We ran r2SCAN+rVV10 on an isolated slab with 6 metal-atom layers built from bulk P21/c HfO2 in the (010) orientation (HCl coverage of 2 per 26 Å² on each side) (remark: not checked against measurements; sensitive to the arrangement of H) and found that its magnitude of the difference between its faces' vacuum levels is 0.00 eV and its change in ionisation energy from the bare film (from the bulk band edge, mean of both faces) is 0.17 eV.
We ran PBEsol on r2SCAN+rVV10 geometries on an unsupported 6-cation-layer Hf0.5Zr0.5O2 (010) slab cleaved from the centrosymmetric orthorhombic Pbcn phase (2 H2O adsorbed on each side of the slab per 26 Å² cell, Hf and Zr on alternating planes, indexed to a 4.9 × 5.7 × 5.2 Å bulk cell) (remark: not checked against measurements; it may have no barrier to the lower form; sensitive to the arrangement of H; only metastable) and found that its magnitude of the difference between its faces' vacuum levels is 0.54 eV.
When a free-standing (100) film of 6 cation layers cut from polar orthorhombic (Pca21) ZrO2 (polar axis c, with 1 H2O taken up on each face per 26 Å² cell) is calculated with LDA on r2SCAN+rVV10 geometries (remark: not checked against measurements; sensitive to the arrangement of H), the magnitude of the difference between its faces' vacuum levels is 0.00 eV.
When a free-standing (110) film of 10 cation layers cut from zinc blende (F-43m) AlN (indexed on a 4.4 × 4.4 × 4.4 Å cell, 2×2 cell, with 3 HF taken up on each face per 54 Å² cell) is calculated with LDA on r2SCAN+rVV10 geometries (remark: not checked against measurements; sensitive to the arrangement of H), the magnitude of the difference between its faces' vacuum levels is 0.00 eV.
When a freestanding anatase-phase (I41/amd) TiO2 nanosheet with (101) faces and 4 cation layers (2×1 surface unit cell, area 39 Å², H2O adsorbed on both sides, 4 on each) is calculated with PBEsol on r2SCAN+rVV10 geometries (remark: not checked against measurements; some molecules are loosely bound and turn easily; sensitive to the arrangement of H), the magnitude of the difference between its faces' vacuum levels is 0.01 eV.
When a wurtzite GaN (10-10) slab model (space group P63mc, 6 cation layers, no substrate) (2×1 surface unit cell, area 33 Å², H2O adsorbed on both sides, 1 on each) is calculated with PBEsol on r2SCAN+rVV10 geometries (remark: not checked against measurements; sensitive to the arrangement of H), the magnitude of the difference between its faces' vacuum levels is 0.00 eV.
We ran LDA on r2SCAN+rVV10 geometries on a free-standing (001) film of 6 cation layers cut from β (C2/m) Ga2O3 (indexed on a 12.2 × 3.0 × 5.8 Å cell, 2×1 cell, with 4 HF taken up on each face per 37 Å² cell) (remark: not checked against measurements; some molecules are loosely bound and turn easily; sensitive to the arrangement of H) and found that its magnitude of the difference between its faces' vacuum levels is 0.01 eV.
When a free-standing (100) film of 6 cation layers cut from θ (C2/m) Al2O3 (indexed on a 11.8 × 2.9 × 5.6 Å cell, 2×1 cell, with 3 H2O taken up on each face per 33 Å² cell) is calculated with PBEsol on r2SCAN+rVV10 geometries (remark: not checked against measurements; some molecules are loosely bound and turn easily; sensitive to the arrangement of H), the magnitude of the difference between its faces' vacuum levels is 0.00 eV.